First-principles data

Calculations on Hg₂MgZnS₄ (P3m1) (20% unlike-species pairs, P3m1 ordering) with DFT (PBEsol) yield an energy relative to the P3m1 order with 40% unlike pairs of -1.448 meV/atom.